{"formula": "Zn substituting for Hf near the a-HfO2/a-InGa3Zn2O8 interface", "case": "0.9 Å deep in the a-HfO2 layer measured from interface 2, bonded to 6 O", "xc": "HSE06", "remark": "one site in one model; a metastable level; includes a wider rearrangement of the stack; involves a charge at which the stack's own anions bond to each other; not converged with the cell's size; this method missed its lab check", "transition level above valence band of amorphous InGa3Zn2O8 (+2/+1) [eV]": 1.10, "transition level below conduction band of amorphous InGa3Zn2O8 (+2/+1) [eV]": 1.76, "transition level above valence band of amorphous HfO2 (+2/+1) [eV]": 1.03, "transition level below conduction band of amorphous HfO2 (+2/+1) [eV]": 4.53}
{"formula": "an O vacancy near the interface of amorphous Al2O3 on amorphous InGa3Zn2O8", "case": "0.7 Å into the amorphous Al2O3 from interface 1", "xc": "r²SCAN", "remark": "one site in one model; one charge is only metastable; the same calculation in HSE06 missed its lab check", "transition level above valence band of amorphous InGa3Zn2O8 (+1/0) [eV]": 2.44}